{"formula": "ScAl3N4", "sg": "Pm", "xc": "PBEsol", "mean distance d_avg of the 4 nearest atoms from the Sc site [Å]": 2.055}
{"formula": "Al4 Ga1 N6 Sc1", "sg": "Cm, no. 8", "xc": "PBEsol", "mean distance d_avg of the 4 nearest atoms from the Sc site [Å]": 2.048}
{"formula": "ScAlO3", "sg": "C2/m", "xc": "PBE", "mean distance d_avg of the 4 nearest atoms from the Sc site [Å]": 2.061}
{"formula": "B1 In1 N4 Sc2", "sg": "Cm, no. 8", "xc": "PBE", "mean distance d_avg of the 4 nearest atoms from the Sc site [Å]": 2.140}